Relaxed structures from a DFT study of interstitial Zr at the 90° Shockley partial in Si (Fd-3m)

They can include metastable forms and reference structures, such as a clean host or a free molecule. Learned potentials proposed many of the starting structures, and made any amorphous part.

The defect in the dipole's cell (Si576Zr, charge +1, net moment 1 μB), relaxed in r2SCAN:
577
Lattice="18.8602 -18.9094 0.0129 21.0645 18.9094 -0.0214 0 0 15.3992" pbc="T T T"
Si 19.662 -16.148 0.036
Si 21.845 -15.344 0.029
Si 15.076 -12.988 0.028
Si 21.745 -12.988 0.02
Si 17.299 -12.197 0.026
Si 23.929 -12.159 0.014
Si 10.542 -9.842 0.034
Si 17.263 -9.833 0.018
Si 23.901 -9.818 0.008
Si 12.784 -9.048 0.006
Si 19.489 -9.05 0.014
Si 19.516 -6.69 0.012
Si 8.257 -5.882 0.016
Si 15.069 -5.894 0.008
Si 21.744 -5.901 0.005
Si 28.34 -5.934 0.013
Si 28.386 -3.588 0.019
Si 8.185 -3.509 0.004
Si 15.165 -3.528 0.005
Si 21.845 -3.543 0.004
Si 3.683 -2.76 0.027
Si 17.438 -2.754 0.003
Si 17.734 -0.405 0.012
Si 34.512 0.391 -0.006
Si 34.018 2.725 0.043
Si 7.343 2.789 0.005
Si 20.252 2.752 0.005
Si 13.745 2.894 0.015
Si 22.5 3.547 0.005
Si 15.954 3.606 0.004
Si 36.234 3.559 0.02
Si 29.355 5.846 0.025
Si 16.015 5.941 0.003
Si 22.611 5.906 0.004
Si 18.223 6.717 -0.001
Si 24.854 6.681 0.009
Si 31.596 6.675 0.033
Si 24.888 9.048 0.006
Si 18.244 9.065 -0.001
Si 13.849 9.824 0.015
Si 20.454 9.849 0
Si 27.124 9.83 0.017
Si 13.827 12.157 0.043
Si 20.422 12.203 0.001
Si 27.101 12.206 0.005
Si 16.02 12.941 -0.013
Si 22.631 12.992 0
Si 22.54 15.35 0.001
Si 18.107 16.133 -0.003
Si 30.603 -2.86 0.127
Si 3.37 -0.399 0.097
Si 1.115 0.401 0.06
Si 7.631 0.426 0.077
Si 29.31 3.451 0.055
Si 13.349 0.612 0.263
Si 31.157 -0.627 0.663
Si 11.137 0.615 1.256
Si 33.336 -0.607 1.721
Si 11.719 -3.423 1.809
Si 10.581 2.866 1.76
Si 18.427 -12.986 1.947
Si 25.027 -12.96 1.925
Si 13.897 -12.249 1.95
Si 20.634 -12.196 1.941
Si 13.893 -9.858 1.938
Si 20.598 -9.841 1.935
Si 27.186 -9.822 1.903
Si 16.133 -9.06 1.945
Si 29.404 -9.101 1.919
Si 22.806 -9.042 1.933
Si 29.398 -6.782 1.922
Si 16.164 -6.684 1.944
Si 22.83 -6.692 1.929
Si 9.432 -6.628 1.94
Si 18.411 -5.906 1.937
Si 25.046 -5.912 1.918
Si 11.686 -5.821 1.875
Si 25.133 -3.56 1.917
Si 18.512 -3.542 1.938
Si 33.749 -2.898 1.928
Si 20.762 -2.75 1.925
Si 27.349 -2.789 1.941
Si 14.056 -2.699 1.91
Si 21.038 -0.398 1.91
Si 27.587 -0.431 1.862
Si 23.308 0.393 1.86
Si 37.716 0.403 1.933
Si 23.612 2.741 1.916
Si 4.086 2.76 1.943
Si 16.965 2.758 1.935
Si 32.729 3.399 1.948
Si 25.904 3.495 1.917
Si 6.235 3.608 1.91
Si 19.189 3.552 1.933
Si 12.714 3.729 1.92
Si 32.719 5.813 1.939
Si 19.292 5.909 1.928
Si 25.981 5.871 1.923
Si 12.736 6.036 1.927
Si 14.95 6.737 1.929
Si 21.517 6.7 1.929
Si 8.344 6.765 1.861
Si 28.263 9.036 1.942
Si 14.954 9.064 1.936
Si 21.552 9.059 1.929
Si 17.151 9.85 1.927
Si 23.777 9.846 1.93
Si 17.116 12.193 1.928
Si 23.754 12.21 1.93
Si 19.308 12.989 1.925
Si 25.978 13.006 1.933
Si 19.212 15.339 1.923
Si 21.397 16.142 1.923
Si 21.088 18.501 1.938
Si 16.331 -16.146 1.954
Si 18.532 -15.343 1.953
Si 9.425 -9.027 1.958
Si 31.591 -6.019 2.003
Si 4.835 -3.537 1.956
Si 7.059 -2.708 1.964
Si 14.529 -0.372 2.01
Si 4.49 0.413 2.017
Si 16.746 0.404 1.96
Si 30.381 2.648 2.021
Si 28.24 6.638 1.964
Si 31.576 -3.695 2.062
Si 6.8 -0.341 2.116
Si 29.779 0.344 2.262
Si 11.236 -0.342 3.465
Si 34.257 0.34 3.712
Si 9.473 3.681 3.696
Si 26.086 -9.075 3.834
Si 26.086 -6.748 3.842
Si 12.791 -6.629 3.83
Si 28.3 -6.05 3.841
Si 28.322 -3.744 3.843
Si 21.839 -3.551 3.844
Si 24.063 -2.761 3.835
Si 10.659 -2.649 3.758
Si 24.287 -0.406 3.817
Si 36.567 -0.417 3.799
Si 26.505 0.367 3.767
Si 33.991 2.705 3.837
Si 13.685 2.783 3.827
Si 22.52 3.542 3.844
Si 36.214 3.535 3.845
Si 22.625 5.905 3.848
Si 9.451 6.005 3.762
Si 24.871 6.684 3.847
Si 11.643 6.77 3.848
Si 24.908 9.06 3.85
Si 22.517 15.342 3.849
Si 18.102 16.145 3.844
Si 19.653 -16.148 3.877
Si 21.838 -15.343 3.875
Si 15.067 -13.009 3.867
Si 21.736 -12.993 3.866
Si 17.29 -12.212 3.868
Si 23.927 -12.197 3.858
Si 10.546 -9.864 3.873
Si 23.888 -9.854 3.854
Si 17.262 -9.847 3.863
Si 19.487 -9.06 3.86
Si 12.775 -9.028 3.855
Si 19.517 -6.7 3.856
Si 15.053 -5.868 3.867
Si 21.74 -5.906 3.851
Si 8.321 -5.803 3.875
Si 34.81 -3.61 3.884
Si 15.126 -3.491 3.871
Si 8.312 -3.389 3.862
Si 3.654 -2.767 3.871
Si 17.419 -2.741 3.865
Si 3.333 -0.407 3.881
Si 17.72 -0.392 3.921
Si 1.097 0.402 3.865
Si 13.432 0.426 3.902
Si 19.991 0.399 3.87
Si 26.979 2.695 3.872
Si 20.269 2.751 3.853
Si 7.301 2.891 3.86
Si 15.901 3.556 3.856
Si 29.353 5.828 3.913
Si 15.991 5.908 3.856
Si 31.604 6.643 3.869
Si 18.204 6.695 3.853
Si 18.232 9.047 3.853
Si 11.637 9.088 3.851
Si 13.856 9.809 3.866
Si 20.441 9.841 3.853
Si 27.148 9.859 3.861
Si 13.841 12.128 3.891
Si 20.409 12.197 3.853
Si 27.146 12.251 3.853
Si 16.015 12.958 3.861
Si 22.617 12.986 3.851
Si 30.457 -2.884 3.985
Si 29.311 3.431 3.963
Si 7.712 0.602 4.129
Si 29.888 -0.631 4.437
Si 9.913 0.607 5.128
Si 27.699 -0.629 5.499
Si 10.449 2.852 5.63
Si 11.71 -3.436 5.743
Si 27.279 -2.909 5.741
Si 33.408 -0.425 5.73
Si 37.675 0.39 5.734
Si 8.357 6.743 5.712
Si 16.307 -16.157 5.791
Si 18.514 -15.357 5.797
Si 18.414 -12.999 5.795
Si 25.023 -12.947 5.796
Si 13.942 -12.204 5.792
Si 20.623 -12.209 5.792
Si 20.584 -9.854 5.787
Si 13.915 -9.829 5.777
Si 27.191 -9.835 5.755
Si 9.431 -9.054 5.803
Si 22.792 -9.064 5.778
Si 29.396 -9.073 5.786
Si 16.151 -9.047 5.786
Si 29.389 -6.753 5.788
Si 16.179 -6.68 5.781
Si 22.809 -6.717 5.777
Si 9.434 -6.65 5.796
Si 25.018 -5.95 5.766
Si 31.597 -6.019 5.819
Si 18.423 -5.905 5.781
Si 11.681 -5.834 5.77
Si 4.82 -3.552 5.784
Si 25.072 -3.614 5.762
Si 18.528 -3.546 5.778
Si 20.778 -2.751 5.774
Si 33.689 -2.787 5.783
Si 7.028 -2.709 5.776
Si 14.017 -2.695 5.82
Si 21.06 -0.401 5.787
Si 4.325 0.407 5.826
Si 16.588 0.408 5.845
Si 23.299 0.403 5.766
Si 4.085 2.771 5.786
Si 16.952 2.751 5.783
Si 23.597 2.752 5.779
Si 19.186 3.542 5.774
Si 25.872 3.525 5.778
Si 32.861 3.517 5.787
Si 6.24 3.628 5.802
Si 12.661 3.585 5.754
Si 12.703 5.93 5.76
Si 19.291 5.901 5.775
Si 25.97 5.892 5.782
Si 32.785 5.885 5.786
Si 14.915 6.698 5.781
Si 21.519 6.69 5.773
Si 28.227 6.66 5.811
Si 14.934 9.037 5.793
Si 28.258 9.047 5.793
Si 21.552 9.05 5.774
Si 17.137 9.83 5.779
Si 23.777 9.834 5.774
Si 17.109 12.175 5.781
Si 23.749 12.199 5.771
Si 19.299 12.991 5.775
Si 25.97 12.993 5.774
Si 19.208 15.348 5.774
Si 21.398 16.146 5.774
Si 21.09 18.508 5.762
Si 31.572 -3.703 5.851
Si 6.532 -0.375 5.886
Si 14.265 -0.334 5.948
Si 30.639 2.678 5.851
Si 31.199 0.366 6.046
Si 9.816 -0.374 7.312
Si 26.775 0.322 7.516
Si 10.408 -2.682 7.6
Si 24.447 -0.416 7.633
Si 9.467 3.675 7.588
Si 9.442 5.998 7.64
Si 19.651 -16.151 7.72
Si 21.836 -15.349 7.722
Si 15.077 -12.992 7.721
Si 21.738 -12.994 7.716
Si 17.298 -12.198 7.723
Si 23.922 -12.169 7.713
Si 10.553 -9.876 7.733
Si 17.263 -9.835 7.717
Si 23.89 -9.83 7.706
Si 12.786 -9.058 7.707
Si 19.488 -9.051 7.713
Si 26.095 -9.057 7.68
Si 12.813 -6.67 7.681
Si 19.516 -6.691 7.711
Si 26.104 -6.723 7.691
Si 28.312 -5.972 7.709
Si 8.258 -5.883 7.715
Si 15.069 -5.898 7.708
Si 21.744 -5.903 7.705
Si 28.33 -3.641 7.698
Si 34.777 -3.594 7.703
Si 8.185 -3.51 7.703
Si 15.166 -3.531 7.705
Si 21.846 -3.544 7.703
Si 3.682 -2.758 7.723
Si 17.44 -2.756 7.703
Si 24.082 -2.758 7.69
Si 17.737 -0.407 7.712
Si 36.677 -0.416 7.688
Si 1.098 0.398 7.731
Si 19.976 0.399 7.692
Si 34.455 0.37 7.651
Si 20.255 2.749 7.703
Si 27.022 2.682 7.664
Si 34.04 2.704 7.696
Si 7.343 2.79 7.703
Si 13.745 2.895 7.715
Si 29.336 3.425 7.704
Si 22.505 3.545 7.702
Si 15.953 3.607 7.705
Si 36.24 3.558 7.702
Si 29.366 5.826 7.726
Si 16.014 5.943 7.706
Si 22.613 5.903 7.702
Si 31.618 6.623 7.722
Si 11.646 6.74 7.679
Si 18.223 6.715 7.7
Si 24.857 6.679 7.706
Si 24.89 9.046 7.705
Si 11.641 9.062 7.684
Si 18.244 9.062 7.702
Si 13.846 9.827 7.717
Si 27.125 9.829 7.716
Si 20.452 9.851 7.698
Si 13.82 12.16 7.744
Si 20.42 12.206 7.695
Si 27.102 12.205 7.705
Si 16.004 12.971 7.696
Si 22.63 12.994 7.697
Si 22.539 15.352 7.694
Si 18.089 16.135 7.695
Si 30.528 -2.934 7.784
Si 3.36 -0.399 7.783
Si 7.632 0.427 7.775
Si 13.348 0.613 7.963
Si 31.04 -0.696 8.14
Si 11.136 0.616 8.956
Si 33.094 -0.502 9.343
Si 11.719 -3.425 9.508
Si 10.58 2.868 9.46
Si 16.349 -16.15 9.629
Si 18.544 -15.34 9.648
Si 18.429 -12.985 9.644
Si 25.025 -12.961 9.624
Si 20.636 -12.197 9.64
Si 13.891 -9.871 9.64
Si 20.597 -9.841 9.635
Si 27.185 -9.822 9.603
Si 16.132 -9.067 9.645
Si 29.403 -9.098 9.62
Si 9.429 -9.041 9.649
Si 22.805 -9.045 9.634
Si 29.394 -6.779 9.622
Si 16.163 -6.688 9.644
Si 22.827 -6.695 9.63
Si 9.434 -6.636 9.635
Si 18.411 -5.909 9.637
Si 25.043 -5.919 9.619
Si 11.686 -5.824 9.573
Si 25.125 -3.567 9.62
Si 18.514 -3.544 9.639
Si 20.766 -2.752 9.626
Si 27.346 -2.817 9.64
Si 33.691 -2.777 9.615
Si 14.056 -2.701 9.609
Si 27.554 -0.455 9.582
Si 21.044 -0.401 9.61
Si 23.318 0.389 9.559
Si 37.744 0.405 9.592
Si 23.614 2.739 9.614
Si 4.081 2.76 9.638
Si 16.965 2.757 9.634
Si 32.779 3.331 9.638
Si 19.19 3.55 9.63
Si 25.907 3.491 9.607
Si 6.231 3.607 9.608
Si 12.713 3.731 9.62
Si 19.293 5.906 9.626
Si 25.982 5.868 9.619
Si 12.735 6.038 9.627
Si 14.949 6.742 9.63
Si 21.517 6.7 9.626
Si 8.343 6.765 9.561
Si 28.264 9.032 9.638
Si 14.952 9.069 9.637
Si 21.552 9.06 9.626
Si 23.777 9.847 9.626
Si 17.149 9.855 9.624
Si 17.112 12.199 9.62
Si 23.754 12.212 9.626
Si 19.308 12.988 9.621
Si 25.978 13.008 9.63
Si 19.217 15.338 9.609
Si 21.403 16.141 9.617
Si 21.108 18.5 9.625
Si 13.902 -12.27 9.65
Si 31.585 -6.005 9.702
Si 31.558 -3.679 9.736
Si 4.835 -3.535 9.652
Si 7.058 -2.706 9.66
Si 14.528 -0.373 9.708
Si 4.485 0.413 9.706
Si 16.745 0.402 9.658
Si 30.338 2.637 9.722
Si 32.724 5.773 9.661
Si 28.243 6.631 9.655
Si 6.796 -0.34 9.811
Si 29.785 0.253 9.87
Si 11.234 -0.342 11.163
Zr 32.097 1.02 11.362
Si 9.471 3.683 11.396
Si 26.088 -9.074 11.536
Si 26.086 -6.748 11.545
Si 12.79 -6.632 11.529
Si 28.302 -6.053 11.546
Si 21.842 -3.551 11.549
Si 34.796 -3.575 11.531
Si 24.068 -2.762 11.543
Si 10.659 -2.649 11.456
Si 24.283 -0.409 11.525
Si 36.742 -0.435 11.522
Si 26.502 0.37 11.483
Si 13.685 2.783 11.525
Si 22.518 3.543 11.54
Si 22.623 5.906 11.545
Si 9.452 6.008 11.463
Si 18.205 6.694 11.549
Si 24.87 6.685 11.542
Si 11.644 6.774 11.549
Si 18.233 9.045 11.546
Si 24.907 9.061 11.546
Si 20.412 12.196 11.548
Si 27.145 12.253 11.549
Si 16.014 12.981 11.543
Si 22.619 12.985 11.549
Si 22.522 15.341 11.545
Si 18.118 16.115 11.543
Si 19.657 -16.146 11.577
Si 21.841 -15.342 11.575
Si 15.082 -12.999 11.573
Si 21.738 -12.991 11.566
Si 17.305 -12.206 11.571
Si 23.929 -12.195 11.559
Si 10.544 -9.867 11.57
Si 23.889 -9.853 11.555
Si 17.266 -9.843 11.565
Si 19.491 -9.058 11.561
Si 12.775 -9.033 11.554
Si 19.519 -6.699 11.557
Si 15.052 -5.87 11.566
Si 21.742 -5.905 11.554
Si 8.321 -5.803 11.568
Si 28.318 -3.747 11.554
Si 15.125 -3.493 11.57
Si 8.31 -3.388 11.558
Si 3.657 -2.767 11.569
Si 17.418 -2.743 11.564
Si 3.342 -0.406 11.577
Si 17.719 -0.393 11.618
Si 1.11 0.405 11.557
Si 13.431 0.426 11.6
Si 19.989 0.399 11.566
Si 34.534 0.359 11.565
Si 26.954 2.698 11.577
Si 20.267 2.75 11.551
Si 7.299 2.892 11.559
Si 36.313 3.546 11.555
Si 15.901 3.556 11.554
Si 29.348 5.832 11.611
Si 15.991 5.908 11.554
Si 31.6 6.638 11.573
Si 11.639 9.094 11.552
Si 13.856 9.823 11.568
Si 20.442 9.84 11.55
Si 27.146 9.86 11.556
Si 13.84 12.148 11.59
Si 30.461 -2.905 11.686
Si 34.08 2.821 11.656
Si 29.284 3.425 11.671
Si 7.707 0.602 11.827
Si 29.889 -0.668 12.179
Si 9.91 0.607 12.827
Si 27.692 -0.603 13.231
Si 10.448 2.851 13.328
Si 11.708 -3.434 13.441
Si 8.36 6.748 13.413
Si 16.341 -16.154 13.525
Si 18.54 -15.348 13.51
Si 18.425 -12.991 13.501
Si 25.026 -12.944 13.497
Si 13.945 -12.2 13.497
Si 20.632 -12.203 13.494
Si 13.917 -9.825 13.478
Si 20.591 -9.848 13.489
Si 27.196 -9.828 13.456
Si 22.799 -9.056 13.479
Si 29.402 -9.065 13.488
Si 9.425 -9.045 13.497
Si 16.152 -9.044 13.487
Si 16.179 -6.678 13.481
Si 22.816 -6.71 13.479
Si 29.4 -6.742 13.493
Si 9.431 -6.644 13.491
Si 31.606 -5.997 13.527
Si 18.423 -5.904 13.481
Si 25.028 -5.94 13.47
Si 11.679 -5.832 13.467
Si 4.82 -3.552 13.485
Si 25.088 -3.602 13.471
Si 18.527 -3.546 13.478
Si 27.303 -2.894 13.459
Si 20.775 -2.75 13.475
Si 33.732 -2.798 13.467
Si 7.028 -2.709 13.475
Si 14.016 -2.695 13.518
Si 21.051 -0.4 13.486
Si 33.513 -0.441 13.497
Si 4.324 0.408 13.529
Si 16.587 0.408 13.542
Si 23.285 0.406 13.466
Si 37.765 0.405 13.467
Si 4.086 2.772 13.488
Si 16.953 2.75 13.48
Si 23.585 2.755 13.478
Si 19.186 3.543 13.473
Si 25.854 3.534 13.482
Si 6.241 3.63 13.503
Si 12.66 3.584 13.452
Si 32.848 3.578 13.538
Si 12.704 5.929 13.458
Si 19.291 5.902 13.473
Si 25.962 5.898 13.48
Si 32.77 5.937 13.514
Si 14.915 6.698 13.478
Si 21.519 6.691 13.471
Si 28.219 6.666 13.51
Si 14.936 9.039 13.489
Si 21.552 9.051 13.472
Si 28.254 9.053 13.488
Si 17.14 9.829 13.469
Si 23.778 9.834 13.473
Si 17.114 12.175 13.46
Si 23.75 12.199 13.471
Si 19.307 12.983 13.475
Si 25.97 12.993 13.473
Si 19.221 15.337 13.478
Si 21.41 16.143 13.475
Si 21.15 18.509 13.478
Si 31.594 -3.669 13.569
Si 6.531 -0.374 13.587
Si 14.264 -0.334 13.646
Si 30.613 2.718 13.588
Si 31.233 0.379 13.873
Si 9.815 -0.374 15.012
Si 26.746 0.34 15.234
Si 10.408 -2.682 15.299
Si 24.43 -0.41 15.33
Si 9.467 3.674 15.287
Si 9.443 5.997 15.339
Si 26.108 -9.038 15.381
Si 12.813 -6.663 15.379
Si 26.127 -6.698 15.394
Si 34.812 -3.634 15.384
Si 24.08 -2.753 15.392
Si 36.724 -0.412 15.386
Si 19.971 0.402 15.392
Si 27.006 2.697 15.363
Si 11.647 6.738 15.378
Si 11.644 9.06 15.383
